Calculated properties

With Stillinger-Weber (force field), we obtain for a rhombohedral ordered Cd0.5Hg0.5S(11-20) slab [R3m, No. 160] (d_slab = 10.5 Å) a γ_surf of 0.79 J m-2.
With PET-MAD-S 1.6 (machine-learned potential), we obtain for the (100) surface of Cd5S4Se [Imm2] (8.3 Å film) a γ_surf of 0.42 J m-2.
Calculations on the (001) surface of Cd2P3Cl [C2/c] (11.3 Å film) with SevenNet-l3i5+D3(BJ) (machine-learned potential) yield a γ_surf of 0.66 J m-2.
With GGA-PBEsol, we obtain for the (110) surface of CoTi [Pm-3m] (12.5 Å film) (remark: doubtful) a γ_surf of 1.98 J m-2.
With MACE-MPA-0 (machine-learned potential), we obtain for a trigonal NiZnInBi(11-20) slab [P3m1, No. 156] (d_slab = 8.6 Å) a γ_surf of 0.56 J m-2.
Calculations on a monoclinic ScVB2(010) slab [P2_1/m, No. 11] (d_slab = 6.1 Å) with GGA-PBEsol yield a γ_surf of 2.92 J m-2.
Calculations on a tetragonal SrSnP(110) slab [P4/nmm, No. 129] (d_slab = 9.2 Å) with GGA-PBEsol yield a γ_surf of 0.44 J m-2.
Calculations on the (110) surface of SiO2 [C2221] (4.3 Å film) with MACE-MPA-0+D3(BJ) (machine-learned potential) yield a γ_surf of 0.69 J m-2. In experiments on SiO2 (phase not stated), the mean surface energy is 0.307 J/m² (silica).
Calculations on an orthorhombic ordered Ge0.5Si0.5O2(010) slab [Pmn2_1, No. 31] (d_slab = 17.3 Å) with r²SCAN (remark: doubtful: it includes the strain energy of another functional's geometry) yield a γ_surf of 1.08 J m-2.
Calculations on a (100) slab of orthorhombic titanium monosilicide (TiSi) [Cmmm, No. 65] (d_slab = 5.4 Å) with rVV10 (remark: doubtful: it includes the strain energy of another functional's geometry) yield a γ_surf of 1.71 J m-2.
Calculations on a monoclinic Hg3O2Cl2(010) slab [P2_1/c, No. 14] (d_slab = 10.6 Å) with GGA-PBE (remark: doubtful: the cells may differ in a second way, such as a distortion that only some of them made, so their differences needn't come from the stated change) yield a γ_surf of -0.02 J m-2.
Calculations on an orthorhombic ordered Sn0.5Si0.5O2(010) slab [Cmmm, No. 65] (d_slab = 12.7 Å) with rigid-ion Morse (force field) yield a γ_surf of 1.94 J m-2.
Calculations on the (100) surface of MgTe3 [P-421m] (7.8 Å film) with r²SCAN (remark: doubtful: the cells may differ in a second way, such as a distortion that only some of them made, so their differences needn't come from the stated change) yield a γ_surf of 0.02 J m-2.
Calculations on a tetragonal MnGaGe(001) slab [P4/nmm, No. 129] (d_slab = 17.6 Å) with GGA-PBE yield a γ_surf of 1.06 J m-2.
With PBEsol+U, we obtain for the (11-20) surface of Tl2TiF6 [P-3m1] (5.9 Å film) a γ_surf of 0.25 J m-2.
Calculations on a monoclinic YSc4N5(100) slab [C2/m, No. 12] (d_slab = 9.4 Å) with GGA-PBE yield a γ_surf of 2.76 J m-2.
With GGA-PBE, we obtain for the (110) surface of HfGeTe4 [Cmc21] (11.5 Å film) (remark: doubtful: it includes the strain energy of another functional's geometry) a γ_surf of 0.51 J m-2.
With GGA-PBE, we obtain for an orthorhombic HfPdSi(010) slab [Pnma, No. 62] (d_slab = 3.9 Å) (remark: doubtful: it includes the strain energy of another functional's geometry) a γ_surf of 1.94 J m-2.
With PET-OMAD-S (machine-learned potential), we obtain for an orthorhombic V2Cl(001) slab [C222, No. 21] (d_slab = 23.0 Å) a γ_surf of 3.97 J m-2.
With GGA-PBEsol, we obtain for the (010) surface of C54 TiGe2 [Fddd] (6.4 Å film) a γ_surf of 1.50 J m-2.
With GGA-PBE, we obtain for the (11-20) surface of layered LiMoO2 [R-3m] (5.5 Å film) (remark: doubtful: it includes the strain energy of another functional's geometry) a γ_surf of 1.25 J m-2.
With DFT-LDA, we obtain for a tetragonal LaRhGe3(100) slab [I4mm, No. 107] (d_slab = 8.8 Å) (remark: doubtful: it includes the strain energy of another functional's geometry) a γ_surf of 1.26 J m-2.
With PET-OMAD-S (machine-learned potential), we obtain for a rhombohedral bismuth(10-11) slab (d_slab = 7.6 Å) a γ_surf of 0.28 J m-2. Experimentally, Bi (phase not stated) has a mean surface energy of 0.55 J/m² (523 K).
Calculations on the (010) surface of Al6As3SbP2 [Cm] (18.1 Å film) with PET-OMAD-S (machine-learned potential) yield a γ_surf of 0.90 J m-2.
Calculations on the (001) surface of W4GaS8 [F-43m] (4.9 Å film) with PET-OMat-S (machine-learned potential) yield a γ_surf of 0.39 J m-2.
With revPBE+D3, we obtain for a (110) slab of argutite (germanium dioxide) (d_slab = 6.3 Å) (remark: doubtful: it includes the strain energy of another functional's geometry) a γ_surf of 0.92 J m-2.
With PET-OMat-S (machine-learned potential), we obtain for a rock-salt ytterbium monosulfide(001) slab [Fm-3m, No. 225] (d_slab = 11.3 Å) a γ_surf of 0.44 J m-2.
With DFT-LDA, we obtain for the (11-20) surface of PbSnSeTe [R3m] (8.8 Å film) a γ_surf of 0.39 J m-2.
With r2SCAN+rVV10, we obtain for the (110) surface of Heusler VMn2Al [Fm-3m] (4.1 Å film) (remark: doubtful: it includes the strain energy of another functional's geometry) a γ_surf of 2.23 J m-2.
With GGA-PBEsol, we obtain for a trigonal TaWN2(11-20) slab [P3m1, No. 156] (d_slab = 4.5 Å) a γ_surf of 1.59 J m-2.
With GGA-PBEsol, we obtain for a trigonal ordered Cd0.5Zn0.5Te(11-20) slab [P3m1, No. 156] (d_slab = 6.6 Å) a γ_surf of 0.26 J m-2.
Calculations on the (11-20) surface of CdZnS2 [P3m1] (7.9 Å film) with PBE+D3(BJ) (remark: doubtful: it includes the strain energy of another functional's geometry) yield a γ_surf of 0.50 J m-2.